DFT results

Compound & Space group & Case & Theory & Remark & Minimum Ru–N interatomic distance in charge state +1 [Å] \\
\hline
Al3YN4 & Cm & point defect Ru_{i}, ordered alloy & r2SCAN meta-GGA & the guest may have taken a host atom's site & 1.94 \\